How well do first-principles methods describe Ce2Ni5C3 (P4/mbm)?

Lattice constant c
- lab: 3.979 Å (tetragonal)
- calculated, PBEsol: 3.843 Å

Lattice constant a
- lab: 8.307 Å (tetragonal)
- calculated, PBEsol: 8.195 Å